DFT results

* Ca<sub>5</sub>Ga<sub>6</sub>O<sub>14</sub> (space group No. 36), Mn<sub>Ga</sub>, Wyckoff 8b, (x, y, z) = (0.14, 0.15, 0.74): HSE06 E(+/2+) - E<sub>VBM</sub> 1.12 eV, E<sub>CBM</sub> - E(+/2+) 3.79 eV, E(0/+) - E<sub>VBM</sub> 1.94 eV, donor ionization energy (0/+) 2.97 eV, acceptor ionization energy (−/0) 3.39 eV, E<sub>CBM</sub> - E(−/0) 1.52 eV